DFT results

crystal	space group	functional	D_calc [g/cm3]	energy above the lowest-energy combination of other phases [meV per atom]	cohesive energy per atom [eV per atom]	density of states at the Fermi level [per eV per atom]
Ti8FeCu3	P4/mmm	r2SCAN	5.83	18	4.59	0.56